{"compound": "Nb2AsP", "space_group": "Imm2", "method": "SevenNet-l3i5 (machine-learned potential)", "cell volume per atom [Å³/atom]": 17.1}
{"compound": "K₂PdCl₆ (111)", "space_group": "Fm-3m", "system": "film thickness 5.7 Å", "method": "HSE06@PBE", "calculated band gap Eg [eV]": 2.71}